DFT results

| formula | system | theory | remark | result |
|---|---|---|---|---|
| OH-terminated α-cristobalite SiO₂(101) bearing 4.9 single Si–OH groups per square nanometer | N atom (in C6H20HfN3O3Sn; bonded to 2 C, Sn and Hf) of the adsorbed product of the step Hf-O-H* + Sn(NMe2)4 → Hf-O-Sn(NMe2)3* + HNMe2 (earlier: HfCl4 binds at O-H and loses Cl as HCl, then H2O replaces the grafted group's Cl with OH, releasing HCl (three times)), surface concentration Γ = 0.61 nm⁻² | r²SCAN+rVV10 | the product may have lower forms | nitrogen–carbon bond length 1.47 Å; nitrogen–tin bond length 2.11 Å; nitrogen–hafnium bond length 2.51 Å; vertical offset Δz from the highest non-H atom of the pre-adsorption surface 3.1 Å |
| adsorbate-free Ru(0001) | N atom (bonded to C and N, and to Ru of the surface) of intact adsorbed 1,2,4-triazole, surface concentration Γ = 0.99 nm⁻² | r²SCAN+rVV10 | - | nitrogen–carbon bond length 1.36 Å; N–N bond length 1.45 Å; bond length between adsorbate N and surface Ru 2.18 Å; vertical offset Δz from the highest non-H atom of the pre-adsorption surface 2.1 Å |
| bare Ir(111) | N atom (bonded to 2 C and Zr; one of 2 alike) of intact adsorbed Zr(NMe2)4, coverage 0.98 per nm² | r²SCAN+rVV10 | - | nitrogen–carbon bond length 1.45 Å; nitrogen–zirconium bond length 2.07 Å; vertical offset Δz from the highest non-H atom of the pre-adsorption surface 3.7 Å |